{"formula": "CaRhN", "sg": "P4_2/mmc", "case": "Al at the Rh position, substituted fraction x = 1/8", "xc": "TM", "remark": "doubtful: it includes the strain energy of another functional's geometry", "substitution energy E_sub [eV]": -0.81}
{"formula": "Ni2In3", "sg": "P-3m1", "case": "Lu at the In position (11-fold site), substituted fraction x = 1/18", "xc": "DFT (PBEsol)", "substitution energy E_sub [eV]": -0.41}
{"formula": "Ca4PdO6", "sg": "R-3c", "case": "La substituting for Ca (6-fold site), 1 in 16", "xc": "HSE06 hybrid DFT", "remark": "doubtful: it includes the strain energy of another functional's geometry", "substitution energy E_sub [eV]": -0.01}
{"formula": "BaTiO3", "sg": "Amm2", "case": "Ag substituting for Ti, 1 in 8", "xc": "DFT (PBEsol)", "substitution energy E_sub [eV]": 10.69}
{"formula": "TiRhPdGa", "sg": "I-4m2", "case": "Pb substituting for Ga, 1 in 8", "xc": "PET-MAD-S 1.6 (machine-learned potential)", "substitution energy E_sub [eV]": 1.71}
{"formula": "ordered Zr0.625Ti0.375N", "sg": "Cmm2", "case": "Ta at the Zr position (site 1 of 4), substituted fraction x = 1/10", "xc": "PET-MAD-S 1.6 (machine-learned potential)", "substitution energy E_sub [eV]": 1.60}
{"formula": "PdAgF6", "sg": "P-1", "case": "O substituting for F (site 1 of 6), 1 in 36", "xc": "DFT-LDA", "remark": "doubtful: it includes the strain energy of another functional's geometry", "substitution energy E_sub [eV]": 1.86}
{"formula": "InAuZrTe3", "sg": "P-1", "case": "Hg substituting for In, 1 in 6", "xc": "HSE06 hybrid DFT", "remark": "doubtful: it includes the strain energy of another functional's geometry", "substitution energy E_sub [eV]": 0.35}